* elementary step *CHCHNH → *CHCHN + *H on the Ni/Si-terminated (010) facet of NiSi in the cell setting with b < a < c: optB88-vdW//rev-vdW-DF2 (remark: the same calculation in rev-vdW-DF2 missed its lab check) activation barrier from the adsorbed reactant 1.17 eV
* the reaction Zr(cyclo[C(CH2)CHCHCHCH])(MeCp)* → Zr(MeCp)* + cyclo[C(CH2)CHCHCHCH]* on Al-terminated D023-ZrAl3(110): RPBE//rev-vdW-DF2 (remark: only an estimate, as no saddle converged) activation barrier from the adsorbed reactant 0.53 eV
* the reaction CO* → C* + O* on Ru(0001) precovered with 11.8 F per nm², 1.02 nm² cell: r2SCAN+rVV10//rev-vdW-DF2 (remark: the same calculation in rev-vdW-DF2 missed its lab check on clean surfaces' barriers; the barrier may be far too high, as the path may not begin at the reactant's lowest pose) activation barrier from the adsorbed reactant 3.80 eV, reverse activation barrier from the separately adsorbed products 2.18 eV, energy of the transition state relative to the gas-phase reactant 2.30 eV, energy of the transition state less that on the clean surface, both relative to the gas 2.45 eV
* *CH₃C(C)CH₂ → *CH₃C(C)CH + *H on Mo₅Si₃(110) (Si-terminated): rev-vdW-DF2 (remark: this method missed its lab check) activation barrier from the adsorbed reactant 1.33 eV
* the reaction Ti(N(CH3)2)2Cl2* → Ti(CH3NCH2)(N(CH3)2)Cl2* + H* on Si-terminated C54-TiSi2(111) precovered with 13.9 H per nm², 1.36 nm² cell: RPBE//rev-vdW-DF2 (remark: the surface itself rearranges; may include a further rebuilding of the surface; the reactant is unbound in this method, so this means little) activation barrier from the adsorbed reactant 1.55 eV
* step Rh(acac)(CO)₂* → Rh(CO)₂* + acac* on an Rh(211) slab carrying 5.6 preadsorbed CH₃ per nm², 1.78 nm² cell, acac: acetylacetonate: r2SCAN+rVV10//rev-vdW-DF2 (remark: the same calculation in rev-vdW-DF2 missed its lab check on clean surfaces' barriers; the slab's lower magnetic state isn't used) activation barrier from the adsorbed reactant 0.36 eV, energy of the transition state relative to the gas-phase reactant -2.61 eV, energy of the transition state less that on the clean surface, both relative to the gas 1.82 eV
* cleavage of the ring–SiH bond in cyclo[CH(SiH)CHCHCHCH]*, giving (Cp)* and SiH*, on the (110) face of the tetragonal phase of MoSi₂ terminated by Mo/Si: optB88-vdW//rev-vdW-DF2 (remark: the same calculation in rev-vdW-DF2 missed its lab check) activation barrier from the adsorbed reactant 0.67 eV
* Al(C₂H₅)Cl₂* → AlCl₂* + C₂H₅* on Al-terminated NiAl(100): r2SCAN+rVV10//rev-vdW-DF2 (remark: the same calculation in rev-vdW-DF2 missed its lab check) activation barrier from the adsorbed reactant 0.59 eV, energy of the transition state relative to the gas-phase reactant -2.20 eV
* transfer of one hydrogen atom from CH₃OH* to the surface, leaving CH₃O*, on Ir(111) initially covered with 1.9 EtCp groups/nm², 1.61 nm² cell: optB88-vdW//rev-vdW-DF2 (remark: the same calculation in rev-vdW-DF2 missed its lab check on clean surfaces' barriers) activation barrier from the adsorbed reactant 0.68 eV, reverse activation barrier from the separately adsorbed products 0.49 eV
* CH₃N(CH₂)CH₃* → CH₃N(CH)CH₃* + H* on Al/Ru-terminated RuAl(110): rev-vdW-DF2 (remark: this method missed its lab check) activation barrier from the adsorbed reactant 0.22 eV
* reaction MoH2(NH3)Cp2* → MoH2Cp2* + NH3* on Mo/N-terminated β-Mo2N(001): r2SCAN+rVV10//rev-vdW-DF2 (remark: the same calculation in rev-vdW-DF2 missed its lab check; an adsorbate's ring lies on the surface, and has nearly left its metal; the barrier may be far too high, as the path may not begin at the reactant's lowest pose) activation barrier from the adsorbed reactant 1.39 eV
* H abstraction from NH₃* to give NH₂* and H* on Mo(321) bearing 1.2 PhEt per nm², 1.67 nm² cell, PhEt: ethylbenzene: r2SCAN+rVV10//rev-vdW-DF2 (remark: the same calculation in rev-vdW-DF2 missed its lab check on clean surfaces' barriers) activation barrier from the adsorbed reactant 0.53 eV, reverse activation barrier from the separately adsorbed products 2.17 eV
* the reaction CH2N(CH)CH2CH2N* → CHN(CH)CH2CH2N* + H* on Co/Si-terminated CoSi2(110): optB88-vdW//rev-vdW-DF2 (remark: the same calculation in rev-vdW-DF2 missed its lab check) activation barrier from the adsorbed reactant 0.62 eV
* the reaction AlCpI2* → AlI2* + (Cp)* on Al/Cu-terminated η2-CuAl(001) (axes b < c < a): rev-vdW-DF2 (remark: this method missed its lab check; an adsorbate's ring lies on the surface, and has nearly left its metal) activation barrier from the adsorbed reactant 0.96 eV
* reaction CuCl* → Cu* + Cl* on Al/Cu-terminated θ-CuAl2(101): optB88-vdW//rev-vdW-DF2 (remark: the same calculation in rev-vdW-DF2 missed its lab check; it probably has a faster way to split) activation barrier from the adsorbed reactant 0.05 eV, energy of the transition state relative to the gas-phase reactant -3.39 eV